orthorhombic-I hafnia [Pbca] was studied in DD-r²SCANH, where its calculated smallest direct gap equals 6.768 eV. Experimentally, HfO2 (phase not stated) has a smallest direct gap of 5.9 eV.
chalcopyrite zinc silicon phosphide [I-42d] (-0.8% biaxial strain in the (110) plane) was studied in hybrid DFT (HSE06), where its calculated smallest direct gap equals 1.916 eV, its hole mass (harmonic mean over directions) equals 0.298 m_e, its energy relative to the unstrained cell equals 1.525 meV/atom and its mean in-plane stress, positive in tension equals -1.615 GPa. In the lab, unstrained ZnSiP2 (I-42d) shows a hole mass of 0.4 m_e (300 K, Hall effect). In the lab, unstrained ZnSiP2 (chalcopyrite, I-42d) shows a smallest direct gap of 2.96 eV (298 K, at Gamma).
C₇H₉NO₂S [P1] was studied in HSE06+D3, where its calculated smallest direct gap equals 5.217 eV.
CBr4N2S3 [Pna21] was studied in rVV10, where its calculated smallest direct gap equals 1.183 eV.
Within PBE0, Al₂Ag₂S₃Te [C2] (+1.6% uniaxial strain along [001], other dimensions held) is found to have a calculated smallest direct gap of 3.294 eV.
Within HSEsol, SnTi₂Si₃C₆ [P1] (remark: doubtful: this method may have relaxed the cell to another structure than the given one) is found to have a calculated smallest direct gap of 0.830 eV.
Cs2LiLaI6 [Fm-3m] was studied in WC, where its calculated smallest direct gap equals 3.041 eV.
Zn₄MgS₂Se₃ [R3m] was studied in evGW0@PBEsol, where its calculated smallest direct gap equals 2.870 eV.
Within HSE03, CdGaInO₄ [R3m] is found to have a calculated smallest direct gap of 1.988 eV.
InCs₂F₅ [P4/mmm] (-0.75% biaxial strain in the (001) plane) was studied in DFT (PBEsol), where its calculated smallest direct gap equals 5.099 eV.
Within hybrid DFT (HSE06), Ag₂MgBaAs₂O₈ [P-3] is found to have a calculated smallest direct gap of 4.051 eV.
Within hybrid DFT (HSE06), TiSiO₄ (titanium orthosilicate) [P2₁] (on the lattice of SiGeO4) is found to have a calculated smallest direct gap of 5.516 eV.